Simulation summary

[RPBE//rev-vdW-DF2] the reaction CH3CH2OH* → CH3CH2O* + H* on Ir(111) precovered with 7.8 CO per nm², 1.03 nm² cell (remark: the layer rearranges into a higher form than its reference, and a lower one may exist): reverse activation barrier from the separately adsorbed products = 0.50 eV, energy of the transition state less that on the clean surface, both relative to the gas = 0.82 eV
[optB88-vdW//rev-vdW-DF2] the reaction Si3H8* + Cl* → SiH3SiH2SiH2* + HCl* on Co/Si-terminated CoSi(100) precovered with 8.5 Cl per nm², 1.17 nm² cell (remark: the same calculation in rev-vdW-DF2 missed its lab check on clean surfaces' barriers; the surface itself rearranges; the layer rearranges into a higher form than its reference, and a lower one may exist; the barrier may be too high, as the path starts above the reactants' lowest state): reverse activation barrier from the separately adsorbed products = 1.83 eV
[RPBE//rev-vdW-DF2] SiH₂Cl₂* → SiH₂Cl* + Cl* on Ru/Si-terminated RuSi(110) (CsCl-type) with 14.4 Si per nm² already adsorbed, slab area 0.97 × 10⁻¹⁴ cm² per cell (remark: the surface itself rearranges): reverse activation barrier from the separately adsorbed products = 1.66 eV
[optB88-vdW//rev-vdW-DF2] the reaction WCl* → W* + Cl* on Si-terminated tetragonal WSi2(112) precovered with 12.1 Si per nm², 1.24 nm² cell (remark: the same calculation in rev-vdW-DF2 missed its lab check on clean surfaces' barriers; the surface itself rearranges; the layer rearranges into a higher form than its reference, and a lower one may exist): reverse activation barrier from the separately adsorbed products = 0.82 eV
[RPBE//rev-vdW-DF2] the reaction NH3* + F* → NH2* + HF* on Ru(0001) precovered with 11.8 F per nm², 1.02 nm² cell (remark: an adsorbed state may be short-lived): reverse activation barrier from the separately adsorbed products = 0.79 eV